Computed values

* monoclinic hafnium dioxide, titanium interstitial defect (Tiᵢ), charge +1, spin 1/2, about Ci symmetry, nucleus: O with 4 Hf at 2.14 to 2.24 Å, 4.81 Å from the atom with the most spin, mean of 2 alike: PBEsol on HSE06 geometries isotropic part of the ¹⁷O hyperfine tensor -1.44 MHz, electron–nuclear dipolar coupling constant T for ¹⁷O (A∥ = A_iso + 2T) -0.33 MHz, ¹⁷O NQCC -0.74 MHz, net unpaired spin inside the atomic Voronoi polyhedron 0.002 electrons
* low quartz (silicon dioxide), defect pair of boron replacing silicon and an oxygen vacancy (BSi–VO), charge 0, spin 1/2, about C1 symmetry, nucleus: O with 1 B at 1.37 Å and 1 Si at 1.62 Å, 4.02 Å from the atom with the most spin: DD-PBE0 on HSE06 geometries isotropic part of the ¹⁷O hyperfine tensor -3.56 MHz, electron–nuclear dipolar coupling constant T for ¹⁷O (A∥ = A_iso + 2T) -0.64 MHz, ¹⁷O NQCC -6.00 MHz, net unpaired spin inside the atomic Voronoi polyhedron 0.008 electrons